Computed values

Formula  System  Theory  Remark  Result
bare Cu(111) surface  ordered monolayer of the carboxylic acid C12H24O2 (R-COOH → RCOO* + ½ H2, R = undecyl)  optB88-vdW on rev-vdW-DF2 geometries  this kind of calculation missed its lab check  grafting density giving the lowest per-molecule energy (of 3.64, 4.55 and 5.21) 4.55 molecules/nm²
bare W(110) surface  ordered monolayer of the carboxylic acid C13H26O2 (R-COOH → RCOO* + ½ H2, R = dodecyl)  r²SCAN+rVV10 on rev-vdW-DF2 geometries  this kind of calculation missed its lab check; at one density or more, a carboxylate has bent over, and binds through its carbon too; at one density or more, a packing with broken molecules is lower, so the layer may not last  grafting density giving the lowest per-molecule energy (of 3.54, 4.04 and 4.72) 3.54 molecules/nm²
($\bar{1}$11) face of bare monoclinic HfO$_{2}$  ordered monolayer of the thiol C7H8S (R-SH → RS* + H*, R = benzyl, H* on a surface anion)  r²SCAN+rVV10 on rev-vdW-DF2 geometries  this kind of calculation missed its lab check; at one density or more, protons moved, so the layer isn't quite the equation's product  molecular surface concentration (2.29 or 4.58, whichever has the lower energy per molecule) 2.29 molecules/nm²
bare Ru(0001) surface  ordered monolayer of the phosphonic acid C12H24F3O3P (R-PO(OH)2 → RPO3H* + ½ H2, R = 12,12,12-trifluorododecyl)  rev-vdW-DF2  this kind of calculation missed its lab check  grafting density giving the lowest per-molecule energy (of 3.17, 3.97 and 4.54) 4.54 molecules/nm²
clean (0001) facet of α-phase Al$_{2}$O$_{3}$  ordered monolayer of the thiol C6H6S (R-SH → RS* + H*, R = phenyl, H* on a surface anion)  r²SCAN+rVV10 on rev-vdW-DF2 geometries  this kind of calculation missed its lab check  grafting density giving the lowest per-molecule energy (of 2.56, 3.41 and 5.11) 2.56 molecules/nm²
bare Cu2O(111)  ordered monolayer of the thiol C6H5F9S (R-SH → RS* + H*, R = 1H,1H,2H,2H-perfluorohexyl, H* on a surface anion)  BEEF-vdW on rev-vdW-DF2 geometries  this kind of calculation missed its lab check; a non-stoichiometric surface may be more stable; at one density or more, includes a rearrangement of the surface  grafting density giving the lowest per-molecule energy (of 1.61, 2.15 and 3.23) 1.61 molecules/nm²
bare Mo(110)  ordered monolayer of the phosphonic acid C11H23O3P (R-PO(OH)2 → RPO3H* + ½ H2, R = undec-10-enyl)  BEEF-vdW on rev-vdW-DF2 geometries  this kind of calculation missed its lab check  grafting density giving the lowest per-molecule energy (of 3.58, 4.09 and 4.77) 4.77 molecules/nm²